Calculated properties

Ni1 V1 in Pm-3m, cubic | BLYP | volume per atom: 12.9 Å³ per atom
Ge3 Si1 Ta4 Zr4 in Amm2, orthorhombic | r2SCAN | volume per atom: 18.5 Å³ per atom